Computed values

DFT (PBEsol) run on In2BrCl (P4/mmm), 1 + 1 superlattice finished: bulk modulus = 22 GPa
r2SCAN meta-GGA run on PtPdV (#59), 2 + 2 superlattice finished: volume = 14.3 Å³ per atom
DFT (PBEsol) run on Nb2Ir2SiGe (P-6m2) finished: calculated band gap = 0.00 eV
MS-PBEl run on InAgSeTe (#160) (remark: doubtful: it includes the strain energy of another functional's geometry) finished: energy of formation = -0.26 eV per atom